DFT results

Crystal  Symmetry  Theory  Remark  Highest phonon wavenumber at q = 0 (without LO–TO splitting) [1/cm]
LaAg3In2  P63/mmc  PET-OMAD-S (machine-learned potential)  without LO-TO splitting  139
ordered MgSe0.5Te0.5  R-3m  PBEsol+D4  without LO-TO splitting  309
W4Mo3  C2/m  PET-OMAD-S (machine-learned potential)  without LO-TO splitting  238
MgZr4Rh5  P4/mmm  SevenNet-0 (machine-learned potential)  doubtful: it relaxed to a cell whose proportions differ from the given one's by over 8%; without LO-TO splitting  264
CaZn2AlSi  Imm2  GGA-PBEsol  without LO-TO splitting  370
BaCoRhGe2  I-4m2  GGA-PBEsol  without LO-TO splitting  286
MnRh5Cu2  I4/mmm  GGA-PBEsol  without LO-TO splitting  265
YBiSe  P4/nmm  GGA-PBEsol  without LO-TO splitting  178